Simulation summary

When a Zn substitutional on vanadium (Zn_V) in B2 VRu (Pm-3m, no. 221) (1 in 16) is calculated with PET-MAD-S 1.6 (machine-learned potential), the substitution energy is -0.7 eV. We ran PET-OMat-S (machine-learned potential) on BaSr3Ir8Cu2Sb6 (Fmm2, no. 42) and found that its bulk modulus is 110 GPa. When Hf4Fe4Ir2Rh2AlIn3 (Fmm2, no. 42) is calculated with rev-vdW-DF2 (remark: doubtful: it includes the strain energy of another functional's geometry), the energy of mixing from Hf2Fe2IrRhAl2 and Hf2Fe2IrRhIn2 in the P-4m2 structure is 1.680 meV/atom. When InGaAl2P2Sb2 (Cm, no. 8) is calculated with DFT-r2SCAN, the lattice constant a is 15.46 Å, the lattice constant b is 4.160 Å, the lattice constant c is 7.235 Å, the density is 4.373 g/cm³, the mean distance to the nearest neighbour is 2.506 Å and the β of the conventional cell is 117.4 °. When the (110) NbMnFeAl surface (F-43m, no. 216) (8.3 Å film) is calculated with DFT-PBEsol, the mean distance to the nearest neighbour is 2.486 Å, the distance between the film's outermost nuclei is 6.449 Å and the shortest distance between two atoms is 2.425 Å. We ran DFT-r2SCAN on a Zn substitutional on Cu (ZnCu) in Ni3CuAl6 (P3m1, no. 156) (1 in 4) and found that its lattice constant a is 4.041 Å, its lattice constant c is 9.782 Å, its mean distance from the doped site to its 11 nearest neighbours is 2.612 Å and its change in volume per atom is 0.640 %. When a W substitutional on Nb (WNb) in NbO (niobium(II) oxide) (Pm-3m, no. 221) (8.33% W) is calculated with DFT-HSE06, the density of states within about 0.4 eV of the Fermi level is 0.304 states/eV per atom. We ran DFT-PBEsol on TaWCo4 (P-3m1, no. 164) and found that its calculated band gap is 0.0 eV. When HfTaSe2Te2 (P2/m, no. 10) is calculated with r²SCAN+D3(BJ), the density of states within about 0.2 eV of the Fermi level is 0.421 states/eV per atom. We ran rev-vdW-DF2 on Ta5Sn (Cmmm, no. 65) and found that its calculated band gap is 0.0 eV. When an atomically thin sheet of RhTeBr (C2/m, no. 12) (1 layer) is calculated with r²SCAN+D3(BJ), the ionization energy is 5.7 eV. When C2N2H5Cl (Cmc21, no. 36) is calculated with HISS, the calculated smallest direct gap is 7.416 eV.